Calculated properties

formula, system, method, remark, result
AlN, "pair made of hafnium replacing aluminum and hafnium replacing aluminum, charge +1, spin 1/2, about Cs symmetry, nucleus: Al with 4 N at 1.88 to 1.89 Å, 3.19 Å from the atom with the most spin, mean of 2 alike", PBEsol on HSE06 geometries, -, quadrupole coupling eQVzz/h of ²⁷Al 2.58 MHz; net spin on the atom (in its Voronoi cell) 0.005 electrons
corundum (Al2O3), "pair made of carbon replacing aluminum and calcium replacing aluminum, charge -1, spin 1/2, about C1 symmetry, nucleus: Al with 6 O at 1.83 to 1.97 Å, 2.7 Å from the atom with the most spin", PBEsol on HSE06 geometries, "the sign means little, as η is near 1", quadrupole coupling eQVzz/h of ²⁷Al -1.17 MHz